DFT results

| compound | symmetry | method | result |
|---|---|---|---|
| hexagonal lithium monoboride | P6_3/mmc, No. 194 | PBE | calculated density 1.36 g/cm³; energy relative to competing phases -11 meV atom⁻¹; cohesive energy Ec 4.10 eV atom⁻¹; density of states at the Fermi level 0.18 per eV per atom |
| monoclinic Cr2MnO5 | C2/c, No. 15 | r²SCAN | calculated density 5.12 g/cm³; cohesive energy Ec 5.29 eV atom⁻¹ |